Calculated properties

r²SCAN+rVV10 gives C10H10BrNS [#2] an energy offset between the first and second valence bands of 0.00 eV.
r²SCAN+rVV10 predicts that Fr3HI2 [#164] has an energy offset between the first and second valence bands of 1.21 eV.
r2SCAN gives Zr2(PO4)2(SO4) [Pc] an energy offset between the first and second valence bands of 0.00 eV.
r2SCAN gives ZnAl2B28 [#1] an energy offset between the first and second valence bands of 0.03 eV.
r²SCAN+rVV10 predicts that BaPdCl6 [#15] has an energy offset between the first and second valence bands of 0.00 eV.
r²SCAN+rVV10 predicts that Sr2CaP2 [#72] has an energy offset between the first and second valence bands of 0.11 eV.
r²SCAN+rVV10 gives C3H5N3O4S [#2] an energy offset between the first and second valence bands of 0.02 eV.
r²SCAN+rVV10 predicts that BaAuScTe3 [#11] has an energy offset between the first and second valence bands of 0.27 eV.
r2SCAN predicts that keutschite (AgCu2AsS4) has an energy offset between the first and second valence bands of 0.04 eV.
r²SCAN+rVV10 predicts that K2TiSe3 [C2/c] has an energy offset between the first and second valence bands of 0.19 eV.
r²SCAN+rVV10 gives RbKPb2Cl6 [#38] an energy offset between the first and second valence bands of 1.06 eV.
r²SCAN+rVV10 predicts that TlErMgBr6 [P-31c] has an energy offset between the first and second valence bands of 0.47 eV.
r²SCAN+rVV10 predicts that K4Au2BiSb [Amm2] has an energy offset between the first and second valence bands of 0.50 eV.
r²SCAN+rVV10 gives In4Br7 [R-3m] an energy offset between the first and second valence bands of 0.08 eV.
r2SCAN gives Sr2CuO2Br [#166] an energy offset between the first and second valence bands of 0.05 eV.
r2SCAN gives Sn4GeS5 [I4] an energy offset between the first and second valence bands of 0.47 eV.
r2SCAN gives Mg3HgO4 [Pmn21] an energy offset between the first and second valence bands of 0.00 eV.
r²SCAN+rVV10 predicts that Sb3AsS6 [Pmc21] has an energy offset between the first and second valence bands of 0.00 eV.
r²SCAN+rVV10 gives C6H2CaO4S [#57] an energy offset between the first and second valence bands of 0.00 eV.
r²SCAN+rVV10 gives CsAgTe [#187] an energy offset between the first and second valence bands of 0.00 eV.
r²SCAN+rVV10 predicts that BH3Se [#26] has an energy offset between the first and second valence bands of 0.00 eV.
r²SCAN+rVV10 predicts that C16H12ClNO3 [P-1] has an energy offset between the first and second valence bands of 0.35 eV.
r2SCAN predicts that CaZn7O8 [#156] has an energy offset between the first and second valence bands of 0.00 eV.
r2SCAN gives Rb2MoAs2O9 [#2] an energy offset between the first and second valence bands of 0.00 eV.
r²SCAN+rVV10 predicts that cadmium formate dihydrate (C2H6CdO6) [#14] has an energy offset between the first and second valence bands of 0.05 eV.
r²SCAN+rVV10 gives K3InBr4 [#139] an energy offset between the first and second valence bands of 2.40 eV.
r2SCAN predicts that lithium metatantalate (LiTaO3) [#99] has an energy offset between the first and second valence bands of 0.00 eV.
r2SCAN predicts that Cs2Pd3(P2O7)2 [#36] has an energy offset between the first and second valence bands of 0.00 eV.
r²SCAN+rVV10 predicts that In2AlAsSe3 [#8] has an energy offset between the first and second valence bands of 0.58 eV.
r²SCAN+rVV10 predicts that Ag14Sn2Te9 [#2] has an energy offset between the first and second valence bands of 0.03 eV.
r²SCAN+rVV10 predicts that Rb2K3NaCl6 [#12] has an energy offset between the first and second valence bands of 0.00 eV.
r2SCAN predicts that CsLuNb6Cl18 [#163] has an energy offset between the first and second valence bands of 0.05 eV.